crystal & space group & theory & remark & excess enthalpy over a mechanical mixture of C2 RbSiH2 and C2 CsSiH2 [meV atom⁻¹] \\
\hline
triclinic CsH4RbSi2 & P1 & HSE06 & doubtful: it includes the strain energy of another functional's geometry & 2.450 \\